DFT results

With PBEsol+U, we obtain for the (010) surface of BeZnTe2 in Pna21 (12.4 Å film) an ionization energy of 5.38 eV. With r2SCAN+rVV10, we obtain for a nanosheet of Sb2STe2 in #166 (1 layer) a calculated smallest direct gap of 1.131 eV. With GGA-PBEsol, we obtain for the (100) CoIr8 surface in #139 (12.1 Å film) a work function of 5.01 eV. Calculations on the (010) CuSr2 surface in #62 (4.3 Å film) with r2SCAN+SOC yield a work function of 2.50 eV. Calculations on a sheet of PbZnSeTe in P3m1 (1 layer) with HSE06+D3 yield a calculated band gap of 1.96 eV. With r²SCAN, we obtain for the (110) La2MgCa surface in #123 (8.5 Å film) a density of states within about 0.2 eV of the Fermi level of 0.899 states/eV per atom. Calculations on RhIr13Ti2 in #132 (middle pair) with HSE yield a density of states within about 0.4 eV of the Fermi level of 0.538 states/eV per atom. With GGA-PBEsol, we obtain for the (010) ordered Hg0.75Zn0.25S surface in #8 (8.1 Å film) an ionization energy of 5.69 eV.